H2O on Cl-precovered Mo(321) (7.2 Cl/nm²), supercell area of 1.11 nm² by rev-vdW-DF2 => smallest bond length between O of the adsorbate and Mo of the surface 2.34 Å, maximum O–H bond distance in the adsorbate 1.00 Å